First-principles data

DFT (PBE) gives CsNiBr3 [P63/mmc] a formation energy from the elements of -0.98 eV atom⁻¹.
r2SCAN meta-GGA predicts that Ti4NiBi2 [I4/mcm] has a formation energy from the elements of -0.34 eV atom⁻¹.
r²SCAN+U gives bismuth cobaltate [P2_1/c] a formation energy from the elements of -1.21 eV atom⁻¹.
r2SCAN meta-GGA predicts that BaMg4GeAs2 [P4/mmm] has a formation energy from the elements of -0.82 eV atom⁻¹.
r2SCAN meta-GGA predicts that Ba2SrY4O9 [R32] has a formation energy from the elements of -3.50 eV atom⁻¹.
DFT (PBE) predicts that uranium monosilicide [Pnma] has a formation energy from the elements of -0.22 eV atom⁻¹. When it is measured, the formation enthalpy is -80.3 kJ/mol, or -0.416 eV/atom (orthorhombic).
r²SCAN+rVV10 predicts that KZnSeF [P4/nmm] has a formation energy from the elements of -1.62 eV atom⁻¹.
r²SCAN+U predicts that Rb2CrVF6 [I4/mmm] has a formation energy from the elements of -2.97 eV atom⁻¹.
r²SCAN+rVV10 predicts that Rb2MgBr2Cl2 [I4/mmm] has a formation energy from the elements of -2.13 eV atom⁻¹.
r2SCAN meta-GGA predicts that SrMg2As2 [P-3m1] has a formation energy from the elements of -1.16 eV atom⁻¹.
r2SCAN meta-GGA gives K2HgSnTe4 [I-42m] a formation energy from the elements of -0.70 eV atom⁻¹.
r2SCAN meta-GGA predicts that Na3SnIrO5 [C2/m] has a formation energy from the elements of -1.60 eV atom⁻¹.
DFT (PBE) predicts that BeB2C2 [P6_3/mmc] (spin-unpolarized) has a formation energy from the elements of -0.07 eV atom⁻¹.
r2SCAN meta-GGA gives Na5NiO2S [P4/mmm] a formation energy from the elements of -1.24 eV atom⁻¹.
r2SCAN meta-GGA predicts that bowieite (rhodium sesquisulfide) has a formation energy from the elements of -0.63 eV atom⁻¹. When it is measured, the formation enthalpy is -243 kJ/mol (orthorhombic, 298 K).
r2SCAN meta-GGA predicts that TlAgHgTeSe [Pnma] has a formation energy from the elements of -0.24 eV atom⁻¹.
DFT (PBE) predicts that CdAuI3 [I4122] has a formation energy from the elements of -0.38 eV atom⁻¹.
r²SCAN+U predicts that MoSbF8 [C2/m] has a formation energy from the elements of -2.45 eV atom⁻¹.
r²SCAN+rVV10 gives InSbSe3 [Pnma] a formation energy from the elements of -0.49 eV atom⁻¹.
DFT (PBE) gives Rb2PdO2 [Immm] a formation energy from the elements of -0.94 eV atom⁻¹.
DFT (PBE) gives LaCu2 [P6/mmm] a formation energy from the elements of -0.22 eV atom⁻¹.
r2SCAN meta-GGA predicts that Ti2RuP3 [R-3c] has a formation energy from the elements of -1.02 eV atom⁻¹.
r2SCAN meta-GGA predicts that K2AgNiF6 [Fm-3m] has a formation energy from the elements of -2.35 eV atom⁻¹.
r2SCAN meta-GGA gives Sr3La2Pb3 [P6_3/mcm] a formation energy from the elements of -0.73 eV atom⁻¹.
r²SCAN+U predicts that BaFeAlO4 [P63] has a formation energy from the elements of -2.74 eV atom⁻¹.
DFT (PBE) predicts that CeBC3 [Amm2] has a formation energy from the elements of -0.20 eV atom⁻¹.
r2SCAN meta-GGA predicts that ScNiRhSi3 [I4/mmm] has a formation energy from the elements of -0.79 eV atom⁻¹.
DFT (PBE) predicts that Li3In [C2/m] has a formation energy from the elements of -0.25 eV atom⁻¹.
r2SCAN meta-GGA gives Ag2PdCl6 [P-31m] a formation energy from the elements of -0.60 eV atom⁻¹.
r2SCAN meta-GGA predicts that RbInH2 [Cmcm] has a formation energy from the elements of -0.24 eV atom⁻¹.
DFT (PBE) predicts that Ti5W4Os3Cu6 [P4mm] has a formation energy from the elements of -0.26 eV atom⁻¹.
r2SCAN meta-GGA predicts that manganic phosphate [C2/c] has a formation energy from the elements of -2.29 eV atom⁻¹.